Simulation summary

When MgZn2O3 in Cmc21 (Cmc21 order with 56% unlike pairs) is calculated with PBE, the E_rel (reference: Cmc21 ordering, 33% unlike pairs) is -2.755 meV per atom.